Simulation summary

Au6SnGe3Si6P12 in R3m, (40-41) surface; DFT (r2SCAN) (remark: may be polar); specific surface energy 0.92 J/m²
Mg4RhPt in I422, spin-orbit: if heavy; the Boltzmann equation for a metal (r2SCAN, scaled by Ziman's formula, with PBEsol's spin-orbit correction); phonon-limited resistivity at 77 K from the Ziman formula (r2SCAN, including any spin-orbit correction) 1.02 μΩ-cm